Calculated properties

Compound; Symmetry; measured; Functional; Result
CuSb4Sc2; P-4m2, no. 115; -; r2SCAN+rVV10; magnetic moment 0.00 μB/atom
O2STm2; P-3m1, no. 164; density = 8.59 g/cm³ (X-ray); r2SCAN meta-GGA; "density 8.62 g/cm³; energy above competing phases -105 meV/atom"
Mg3NF3; Pmmm; -; r2SCAN meta-GGA; "depth of the self-trapped hole's level 1.61 eV; hole self-trapping energy 0.68 eV"
half-Heusler LiMgBi; F-43m; band gap = 0.4 eV (antifluorite type); HSE06 hybrid DFT; theoretical band gap 1.07 eV